Computed values

At the PBE level, orthorhombic CuNaH2S2 (Pccm, orthorhombic) (-1% biaxial strain parallel to (010)) shows an electron effective mass m* of 0.34 m_e.
At the PBE level, hexagonal WZrNa2S4 (P-6m2, hexagonal) (+0.5% biaxial strain parallel to (11-20)) shows a DOS within ~0.2 eV of EF of 0.727 states/eV per atom, a strain-induced change in total energy of 0.101 meV atom⁻¹ and a mean in-plane stress (negative in compression) of 0.335 GPa.
According to PBE, trigonal ZnMgO2 (P3m1, trigonal) has a formation energy of -2.0 eV per atom.
At the PBEsol level, orthorhombic TiMgK2O4 (Pmm2, orthorhombic) (remark: doubtful) shows an electron effective mass m* of 1.44 m_e.